iridium monosilicide (space group Pnma), MnP structure with b < a < c, under uniaxial tensile stress in the [001] direction; PBEsol; σ_true (tension, ε = 15%): 24.2 GPa; σ_true (tension, ε = 16.2%): 24.5 GPa; σ_true (tension, ε = 16.9%): 24.2 GPa
wurtzite AlN (space group P63mc), Hf on Al's site, charge -1, spin 1, about Cs symmetry, nucleus: Al with 4 N at 1.87 to 1.90 Å, 3.07 Å from the atom with the most spin; HSE06 (remark: the ground state is unsure; the isotropic part lacks core polarization); aluminum-27 A-tensor principal value closest to zero: 14.8 MHz; intermediate-magnitude principal value of the ²⁷Al hyperfine tensor: 15.3 MHz; largest-magnitude principal value of the ²⁷Al hyperfine tensor: 15.7 MHz
reaction Ru(dmpd)2* → Ru(CH3C(CH)CHC(CH2)CH3)(dmpd)* + H* on Ru(0001) precovered with 1.3 dmpd per nm², 1.59 nm² cell, dmpd: 2,4-dimethylpentadienyl; optB88-vdW//rev-vdW-DF2 (remark: the same calculation in rev-vdW-DF2 missed its lab check on clean surfaces' barriers; any barrier to entering the layer is left out); apparent activation barrier, referenced to the gas-phase reactant: -0.80 eV
homogeneous gas-phase protolytic reaction between RuF5 and HCl producing RuClF4 and HF; ωB97X-D3(BJ); quartet-path activation entropy (298 K, 1 bar) relative to the isolated reactants: -148.6 J/(mol K); ZPE contribution to the activation enthalpy ΔH‡ from separated reactants, quartet path: 1.9 kJ mol⁻¹